Simulation summary

r2SCAN gives MoRe3Al2 in P4mm a K_0 of 254 GPa. r2SCAN gives ScGa3O6 in R-3 an area-weighted mean surface energy from the Wulff construction of 1.34 J m⁻², a percentage area of the main crystallographic form in the equilibrium habit of 23 %, a flatness of the minimum-surface-energy crystal shape of 1.2, an elongation ratio of the Wulff shape of 1, a sphericity of the Wulff shape of 0.95 and an energy of formation of a 5 nm nanocrystal of -2.377 eV per atom. r2SCAN gives Ni5Zn8 in I-43m a shear modulus of 55 GPa and an E-modulus of 148 GPa. r2SCAN gives the B2 LuIr(221) surface in Pm-3m a vacuum work function of 3.45 eV. r2SCAN predicts that the AgTi3S6(2-1-12) surface in P-31m has a vacuum work function of 5.26 eV. the study of adsorption in BEEF-vdW (on RPBE's structures) gives the Ti3GeSi2(230) surface in Pnma (slab: large) a Bayesian error estimate σ for the adsorption energy of hydrogen (BEEF-vdW) of 0.07 eV, a Bayesian error estimate σ for the adsorption energy of nitrogen (BEEF-vdW) of 0.25 eV and a BEEF-vdW ensemble standard deviation of E_ads(H) − E_ads(N) of 0.23 eV. r2SCAN+rVV10 predicts that the OsAlSb(111) surface in Cmce has a surface energy σ of 1.07 J m⁻². an estimate of Ce³⁺'s light (r2SCAN+U ΔSCF and a learned potential's force constants, scaled to measurement) gives Lu2OCl4 in P4_2/n an estimated photon energy of 5d → 4f emission from trivalent cerium of 3.41 eV. HSE06 gives ZnBeS2 in I-42d a hole Fermi surface complexity factor (HSE06) of 1.7, a hole mass m_h along the lowest-mass direction with the HSE06 hybrid functional of 0.81 m₀, a largest principal hole effective mass (HSE06) of 0.87 m₀, a minimum vertical separation between the two highest valence bands near the VBM (HSE06) of 0.01 eV, an assured hole Fermi surface complexity factor (HSE06) of 1.7 and an assured DOS mass m_d* for holes from HSE06 of 1.20 m₀. r2SCAN predicts that CsNi4As2 in P6_3/mmc has a formation energy of -0.30 eV per atom. r2SCAN gives LaBiHfO6 in P312 a K_0 of 126 GPa. the study of doping limits (r2SCAN, against HSE06's band edges) predicts that Cd2ZnTeSe2 in P3m1 has an E_F − E_V at the p-type doping limit of -0.52 eV and a depth of the n-type pinning level below the bottom of the conduction band of -0.49 eV. r2SCAN predicts that VMn2Au in P4/mmm has a volume of 15.2 A^3/atom. r2SCAN+rVV10 predicts that OsC2O2I2 in Fdd2 has a calculated VBM–CBM gap of 2.16 eV. r2SCAN gives BeCdSi2As4 in I-4 an electronic contribution to the dielectric constant from r2SCAN of 10.69. r2SCAN predicts that K3Ti2ON3 in Pnma has a formation energy of -1.35 eV per atom. HSE06 gives Na8Mg2In4SnGeTeSe4S11 in P1 a calculated VBM–CBM gap of 2.78 eV. HSE06 predicts that Ag2Sc2SF6 in Fd-3m has a calculated minimum direct band gap of 3.36 eV and a calculated E_gap with SO coupling of 3.27 eV. r2SCAN gives Cs2TiO3 in Cmcm a volume of 19.8 A^3/atom. r2SCAN predicts that the Ag3CdO4(111) surface in Pm-3n (remark: perhaps lowered by a distortion) has a surface energy σ of 0.78 J m⁻². HSE06 gives Rb4MgF6 in R-3c a calculated minimum direct band gap of 7.85 eV. r2SCAN+rVV10 gives RaHfS3 in Pnma a net spin moment of 0.00 Bohr magnetons per atom. r2SCAN+rVV10 gives CsAg in Fm-3m a K_0 of 7 GPa. PBEsol gives the Hf5N4Te4(001) surface in P2/m a surface energy σ of 0.57 J m⁻².